PBEsol run on V6O13 in C2/m finished: spin moment of vanadium = 0.59 μB, spin moment of oxygen = 0.09 μB
r2SCAN0 run on hexagonal vanadium disilicide finished: spin moment of vanadium = 0.32 μB